First-principles data

Q: What does MACE-MPA-0 (machine-learned potential) give for tetragonal Ca₄BiS₂Br (I4/mmm, no. 139)?
A: The C44 is 18.56 GPa, the Γ-point frequency of the computational cell's topmost phonon branch is 243.7 cm⁻¹, the Hill-averaged Poisson ratio is 0.246, the speed of sound (longitudinal, polycrystalline) is 4.450 km/s, the S-wave velocity of the polycrystalline material is 2.582 km/s and the elastic-constant Debye temperature TD is 281.8 K.

Q: What does PBEsol give for rhombohedral InGa₅BP₇ (R3m, no. 160)?
A: The C44 is 45.66 GPa, the Hill-averaged Poisson ratio is 0.260, the Vickers hardness (empirical model) is 7.444 GPa, the speed of sound (longitudinal, polycrystalline) is 6.027 km/s, the S-wave velocity of the polycrystalline material is 3.433 km/s and the elastic-constant Debye temperature TD is 421.4 K.

Q: What does PET-OMAD-S (machine-learned potential) give for tetragonal TiAuAl (I4mm, no. 107)?
A: The C44 is 82.47 GPa, the Hill-averaged Poisson ratio is 0.325, the speed of sound (longitudinal, polycrystalline) is 4.567 km/s, the S-wave velocity of the polycrystalline material is 2.326 km/s and the elastic-constant Debye temperature TD is 308.8 K.

Q: What does PET-MAD-S 1.6 (machine-learned potential) give for trigonal Ga₆PAs₂Sb₃ (P3m1, no. 156)?
A: The C44 is 32.22 GPa, the Hill-averaged Poisson ratio is 0.244, the Vickers hardness (empirical model) is 5.328 GPa, the speed of sound (longitudinal, polycrystalline) is 4.451 km/s, the S-wave velocity of the polycrystalline material is 2.590 km/s and the elastic-constant Debye temperature TD is 291.1 K.

Task: estimate the MACE-MPA-0 (machine-learned potential) result for hexagonal Hf₂GaP (P6₃/mmc, no. 194).
Answer: C44 101.6 GPa, Hill-averaged Poisson ratio 0.265, speed of sound (longitudinal, polycrystalline) 4.513 km/s, S-wave velocity of the polycrystalline material 2.553 km/s and elastic-constant Debye temperature TD 315.6 K

Q: What does PET-OMat-S (machine-learned potential) give for hexagonal Y₃CuZn₃Si₂ (P6̄2m, no. 189)?
A: The C44 is 77.22 GPa, the Hill-averaged Poisson ratio is 0.217, the speed of sound (longitudinal, polycrystalline) is 5.252 km/s, the S-wave velocity of the polycrystalline material is 3.157 km/s and the elastic-constant Debye temperature TD is 390.1 K.

Task: estimate the PET-OMat-S (machine-learned potential) result for tetragonal Ti₅Fe (P4/mmm, no. 123).
Answer: C44 54.72 GPa, Hill-averaged Poisson ratio 0.318, speed of sound (longitudinal, polycrystalline) 5.936 km/s, S-wave velocity of the polycrystalline material 3.064 km/s and elastic-constant Debye temperature TD 407.4 K

Q: What does PET-OMat-S (machine-learned potential) give for tetragonal ordered Ba₀.₅Ca₁.₅Zn (P4mm, no. 99)?
A: The C44 is 13.48 GPa, the Hill-averaged Poisson ratio is 0.223, the speed of sound (longitudinal, polycrystalline) is 3.463 km/s, the S-wave velocity of the polycrystalline material is 2.068 km/s and the elastic-constant Debye temperature TD is 211.4 K.

Task: estimate the PET-OMAD-S (machine-learned potential) result for Cs4ZnSb2 (R-3m).
Answer: C44 5.72 GPa, Hill-averaged Poisson ratio 0.238, speed of sound (longitudinal, polycrystalline) 2.317 km/s, S-wave velocity of the polycrystalline material 1.359 km/s and elastic-constant Debye temperature TD 121.4 K

Task: estimate the SevenNet-0 (machine-learned potential) result for tetragonal La₂RuAgC (P4/mmm, no. 123).
Answer: C44 4.54 GPa, Hill-averaged Poisson ratio 0.405, speed of sound (longitudinal, polycrystalline) 3.778 km/s, S-wave velocity of the polycrystalline material 1.507 km/s and elastic-constant Debye temperature TD 179.6 K

Q: What does MACE-MPA-0 (machine-learned potential) give for YIr2Al3 (P6/mmm)?
A: The C44 is 74.68 GPa, the Hill-averaged Poisson ratio is 0.274, the speed of sound (longitudinal, polycrystalline) is 5.047 km/s, the S-wave velocity of the polycrystalline material is 2.817 km/s and the elastic-constant Debye temperature TD is 360.3 K.

Task: estimate the SevenNet-l3i5+D3(BJ) (machine-learned potential) result for Zn2SnS4 (I-4).
Answer: C44 32.27 GPa, Hill-averaged Poisson ratio 0.288, speed of sound (longitudinal, polycrystalline) 4.285 km/s, S-wave velocity of the polycrystalline material 2.340 km/s and elastic-constant Debye temperature TD 277.9 K